Calculated properties

1. Fe₂Si₂Th (space group I4/mmm), uniaxial strain ε = -3.6% along [100]: PET-OMat-S (machine-learned potential) energy relative to the unstrained cell 12.97 meV/atom, uniaxial stress, positive in tension -7.175 GPa